{"compound": "monoclinic PuLaN2I", "space_group": "P21/m", "method": "r²SCAN", "EFG V_zz (La) [×10²¹ V/m²]": 11.4, "quadrupole asymmetry parameter for lanthanum": 0.35, "size of the La NMR quadrupolar coupling C_Q [MHz]": 56.7, "highest NQR transition frequency for La [MHz]": 12.0, "EFG V_zz (I) [×10²¹ V/m²]": -8.35, "quadrupole asymmetry parameter for iodine": 0.21}